Simulation summary

With rev-vdW-DF2, we obtain for monatomic fluorine adsorbed on the Si-terminated (112) facet of tetragonal-phase WSi2 after adsorption of 4.8 chlorine atoms per square nanometer (lateral cell area: 1.24 nm²) (remark: the surface itself rearranges; the layer rearranges into a higher form than its reference, and a lower one may exist) a nearest surface Si distance from adsorbate F of 1.60 angstrom.
Calculations on atomic F adsorbed on Si-terminated Mo3Si(110) precovered with 17.7 Si per nm² (1.35 nm² cell) with rev-vdW-DF2 (remark: the search may have missed a lower arrangement of the layer) yield a nearest surface Si distance from adsorbate F of 1.63 angstrom.